First-principles data

zirconium at the Σ9 (114)[11̄0] symmetric tilt grain boundary in bcc molybdenum, 0.84 nm² per solute atom by r²SCAN (remark: not checked against measurements) => solute energy at the most stable free-surface site on either side of the fracture, relative to substitutional solution in bulk Mo (negative = segregates) -1.20 eV